According to LAK, NbO4W (space group Cmmm, orthorhombic) (remark: doubtful: it includes the strain energy of another functional's geometry) has a formation energy of -2.40 eV/atom.
According to PBE+D3(BJ), VSnS4 (space group P-3m1) has a formation energy of -0.67 eV/atom.